| crystal | case | functional | workfunction [eV] |
|---|---|---|---|
| aluminum trichloride (AlCl₃) | Cd_Al in a sheet, 1 in 8 | WC | 7.84 |